Simulation summary

compound & method & remark & E$_{diss}$ at 0 K [eV] \\
\hline
TiF⁻ → F⁻ + Ti (gas phase) & ωB97M-V//ωB97X-D3(BJ) & not checked against measurements; a ground state's spin is unsure & 3.37 \\